First-principles data

CoNiCuAl3 in Amm2; BLYP; near-Fermi-level density of states (DOS, window half-width ≈ 0.2 eV) 0.466 states/eV per atom
ZnVGe in P4/nmm; optPBE-vdW; E_form -0.1 eV/atom
Ta2ZrGe6 in C222; r²SCAN+rVV10; E_form -0.3 eV/atom
GaBNAs in P-6m2, biaxial ε_∥ = -2%, (0001) plane; MS0; calculated E_g 0.4 eV
tungsten digermanide (WGe2) in I4/mmm; WC+SOC; near-Fermi-level density of states (DOS, window half-width ≈ 0.2 eV) 0.283 states/eV per atom; Fermi velocity averaged over the Fermi surface 4.351 10⁵ m/s
MgZr3As in Pm-3m; MS-PBEl; near-Fermi-level density of states (DOS, window half-width ≈ 0.2 eV) 0.725 states/eV per atom
GaAl3N3P in Amm2, at 1.5 gigapascals; DFT (PBEsol) (remark: without LO-TO splitting); top zone-centre optical mode 605 cm^-1
RbBrF2 in R-3m; r2SCAN meta-GGA; min. optical phonon freq. at Γ (imag. as negative) 65.74 cm^-1; mean clamped-ion dielectric constant 2.110; direction-averaged n(0) 1.453; birefringence (n_e − n_o) 0.202